DFT results

- Y2Ni2Sn in Immm: HSE06 N(E) within ~0.2 eV of E_F 0.348 states/eV per atom
- NbTiB4 in P6/mmm, on the lattice of ZrTiB4: PBEsol N(E) within ~0.2 eV of E_F 0.271 states/eV per atom, ħω_p (directional average) 6.458 eV, unscreened plasma energy in the basal plane 6.517 eV, Drude plasma frequency for light polarized along c 6.340 eV, mean ρ_0 × λ over crystal directions 9.048 10⁻¹⁶ Ω m², in-plane ρ_0 × λ (⊥ c) 8.877 10⁻¹⁶ Ω m²
- Hf2ZrS4Te2 in P3m1, external pressure of 2 GPa: r²SCAN N(E) within ~0.2 eV of E_F 0.196 states/eV per atom
- ordered LiHgP0.5Sb0.5 in R3m: r²SCAN N(E) within ~0.2 eV of E_F 0.065 states/eV per atom, VRH shear modulus G 23.83 GPa, aggregate Young's modulus Y (VRH) 61.26 GPa, elastic stiffness constant C11 78.23 GPa, elastic stiffness constant C12 33.68 GPa, elastic stiffness constant C13 27.99 GPa
- La2Pd2PSbO2 in P4mm: r²SCAN N(E) within ~0.2 eV of E_F 0.412 states/eV per atom, VRH shear modulus G 35.92 GPa, aggregate Young's modulus Y (VRH) 94.44 GPa, elastic stiffness constant C11 157.1 GPa, elastic stiffness constant C12 58.76 GPa, elastic stiffness constant C13 67.66 GPa
- MgPb2Sn2Se5 in R3m: PBEsol N(E) within ~0.2 eV of E_F 0.022 states/eV per atom
- NaRhBr6 in R-3: r²SCAN N(E) within ~0.2 eV of E_F 0.927 states/eV per atom
- TiAl3-type Pd3In in I4/mmm, +2% biaxial strain in the (110) plane, other dimensions held: PBEsol N(E) within ~0.2 eV of E_F 0.466 states/eV per atom, mean magnitude of the group velocity on the Fermi surface 5.731 10⁵ m/s, energy relative to the unstrained structure 13.92 meV atom⁻¹, mean in-plane stress σ_∥ (positive = tensile) 6.736 GPa
- Cu2Tl2STe3 in C2: optB88-vdW N(E) within ~0.2 eV of E_F 0.169 states/eV per atom
- AgAl5 in P1, constrained to the MgAl5 lattice: HSE06 (remark: doubtful) N(E) within ~0.2 eV of E_F 0.384 states/eV per atom
- PdRh2 in P-3m1: HISS N(E) within ~0.2 eV of E_F 0.943 states/eV per atom, mean magnitude of the group velocity on the Fermi surface 4.893 10⁵ m/s
- HfCu6Ga in P4/mmm: MS0 N(E) within ~0.2 eV of E_F 0.490 states/eV per atom
- Zr2PtAl3 in P3m1: r2SCAN+SOC N(E) within ~0.2 eV of E_F 0.643 states/eV per atom
- Sr2Mg2Pt2Si3Ge in C2: PBEsol (remark: doubtful) N(E) within ~0.2 eV of E_F 0.375 states/eV per atom
- Ca2N2S in C2/c, uniaxially strained by +1.6% along [010]: LDA N(E) within ~0.2 eV of E_F 0.530 states/eV per atom, energy relative to the unstrained structure 1.038 meV atom⁻¹, uniaxial stress (+ tensile, − compressive) 1.118 GPa
- Y2PtPdP2 in P-6m2: HSE06 N(E) within ~0.2 eV of E_F 0.308 states/eV per atom
- Cu2MnSnSSe3 in Cm: PBEsol N(E) within ~0.2 eV of E_F 0.200 states/eV per atom, spin polarization near E_F 15.35 %, largest local spin magnetic moment μ_spin 3.926 μB
- Sc2CrN3 in I4/mmm, constrained to the Sc2TiN3 lattice: r2SCAN+rVV10 N(E) within ~0.2 eV of E_F 0.059 states/eV per atom, spin polarization near E_F 72.86 %, largest local spin magnetic moment μ_spin 2.818 μB
- ordered InSbSe0.5S0.5Te2 in P2/m: MGGAC N(E) within ~0.2 eV of E_F 0.280 states/eV per atom
- YIr in P6_3/mmc: LDA N(E) within ~0.2 eV of E_F 1.006 states/eV per atom, mean magnitude of the group velocity on the Fermi surface 3.532 10⁵ m/s
- W3Rh5 in Amm2: r²SCAN (remark: doubtful: the average over energy may be far from the value at the Fermi level itself, and can even change the other way) N(E) within ~0.2 eV of E_F 0.788 states/eV per atom
- In2GaTe2Se in P-3m1, (11-20) in-plane biaxial strain of -1.5%: PBEsol (remark: doubtful) N(E) within ~0.2 eV of E_F 0.397 states/eV per atom
- Ca4La4IrRu in I4/mmm: HSE06 N(E) within ~0.2 eV of E_F 0.663 states/eV per atom
- TiVGe in I4/mmm, +1% uniaxial deformation along [100], cell otherwise fixed: PBEsol N(E) within ~0.2 eV of E_F 0.571 states/eV per atom, energy relative to the unstrained structure 0.908 meV atom⁻¹, uniaxial stress (+ tensile, − compressive) 1.935 GPa
- Fe2Pd in Cmmm: r²SCAN (remark: doubtful: it relaxed to a cell whose proportions differ from the given one's by over 8%) N(E) within ~0.2 eV of E_F 0.651 states/eV per atom, spin polarization near E_F -61.24 %, VRH shear modulus G 45.19 GPa, aggregate Young's modulus Y (VRH) 124.7 GPa, largest local spin magnetic moment μ_spin 3.150 μB, Poisson's ratio (Voigt–Reuss–Hill average) 0.379
- VCoGa2 in P4/mmm: r²SCAN N(E) within ~0.2 eV of E_F 0.527 states/eV per atom, mean magnitude of the group velocity on the Fermi surface 3.398 10⁵ m/s
- LaRu2SiAs in I4mm, (001) in-plane biaxial strain of +1%: optB88-vdW N(E) within ~0.2 eV of E_F 0.426 states/eV per atom, energy relative to the unstrained structure 3.131 meV atom⁻¹, mean in-plane stress σ_∥ (positive = tensile) 2.739 GPa
- Ta6Nb in R-3: WC N(E) within ~0.2 eV of E_F 1.395 states/eV per atom
- Y2RuNiZn in Imm2, (001) in-plane biaxial strain of -1%: mBEEF N(E) within ~0.2 eV of E_F 0.593 states/eV per atom
- BaMnAs in P4/nmm, constrained to the BaMnP lattice: r²SCAN N(E) within ~0.2 eV of E_F 0.747 states/eV per atom, spin polarization near E_F 13.69 %, largest local spin magnetic moment μ_spin 3.189 μB
- CaNi3B in P4mm: LDA (VWN) N(E) within ~0.2 eV of E_F 0.495 states/eV per atom
- ordered GeS0.5Se0.5 in I-42d: TASK N(E) within ~0.2 eV of E_F 0.314 states/eV per atom